crystal; case; method; remark; result
amorphous HfO2 surface with an OH density of 6.7 nm⁻²; "(cyclopentadienyl)tris(dimethylamido)hafnium adsorbed on a full inhibitor layer of 1,2,4-triazole (bound by triazole + OH* → C2H2N3* + H2O; 4.2 per nm²), less one molecule per cell,, 1.19 nm² periodic slab model"; rev-vdW-DF2//r²SCAN+rVV10; "not checked against measurements; one patch of a glass that a learned potential made"; molecular E_ads, negative for exothermic adsorption -0.87 eV
disordered RuO2 adlayer on Ru(0001) with surface OH coverage of 3.8 per nm² (model of native RuOx on Ru); "reaction O-H* + Ru(EtCp)2 → O-Ru(EtCp)* + EtCpH (Ru(EtCp)2 = bis(ethylcyclopentadienyl)ruthenium) at a full inhibitor layer of butanethiol (bound by BuSH + OH* → C4H9S* + H2O; 3.8 per nm²), less one molecule per cell,, 1.57 nm² periodic slab model"; optB88-vdW//r²SCAN+rVV10; "not checked against measurements; its electronic state is in doubt; one patch of a glass that a learned potential made; the reference layer relaxed to a lower form"; "reaction energy to the adsorbed products, relative to the separated reactants 1.25 eV; ΔEr for non-interacting reactants going to non-interacting products 1.42 eV"
bare TiN(100) surface; "reaction [C2H5S]* + Ru(tmm)(CO)3 → [C2H5S]Ru(tmm)(CO)2* + CO (Ru(tmm)(CO)3 = tricarbonyl(trimethylenemethane)ruthenium) at a full inhibitor layer of diethyl disulfide (bound by Et2S2 → 2 C2H5S*; 2.8 per nm²), less one molecule per cell,, 1.78 nm² periodic slab model"; optB88-vdW//r²SCAN+rVV10; "not checked against measurements; a higher saddle may lie on the way; from a constrained structure, not a true saddle"; "transition-state energy relative to the separated reactants 1.64 eV; Ea from the adsorbed state 2.55 eV"
non-crystalline SiO2 with an areal fluorine density of 4.1 atoms nm⁻²; reaction Mo(PhEt)2 → Mo(PhEt)* + PhEt (Mo(PhEt)2 = bis(ethylbenzene)molybdenum), 1.45 nm² periodic slab model; HSE06-D3(BJ)//r²SCAN+rVV10; "not checked against measurements; a structure isn't fully relaxed; one patch of a glass that a learned potential made; the slab has a lower form"; "ΔEr for non-interacting reactants going to non-interacting products 2.89 eV; ΔE_rxn (separated reactants → separated products, surface annealed) 2.39 eV"